1. Sc₂GeAt₂ [R3̄m]: r2SCAN+rVV10 (remark: doubtful: the gap is so narrow that the bands may be crossed or inverted) calculated band-gap energy 0.13 eV
2. PbCdF₄ [P4/mmm], pressurized to 5 GPa: M06-HF calculated band-gap energy 11.77 eV
3. Sn₄TiS₄Se₆ [P3m1]: rev-vdW-DF2 calculated band-gap energy 0.23 eV
4. Ag₂CuAsSe₄ [Aem2]: DFT (PBEsol) calculated band-gap energy 0.00 eV
5. ordered Ta₀.₅Nb₀.₅C [Cm], constrained to the TaNbN₂ lattice: r2SCAN meta-GGA calculated band-gap energy 0.00 eV
6. YScIn₂N₄ [I4̄m2]: HSE06 hybrid DFT calculated band-gap energy 2.20 eV
7. TaNb₂WC₄ [R3m], R3m ordered phase, 20% dissimilar pairs: HSE06 hybrid DFT calculated band-gap energy 0.00 eV
8. LaVS₄ [I4₁/a]: HSE06 hybrid DFT calculated band-gap energy 1.64 eV